Calculated properties

crystal	space group	method	remark	calculated excess of a free layer's least direct gap over its band gap [eV]	depth of a free layer's highest filled level below the vacuum's [eV]	step in the vacuum level across a free layer [eV]	calculated excess of a free layer's band gap over the crystal's [eV]	exfoliation energy [meV/Å²]
DyBr2Cl	C2/m	r²SCAN+rVV10	4f levels left out	0.08	7.94	0.00	0.42	9.6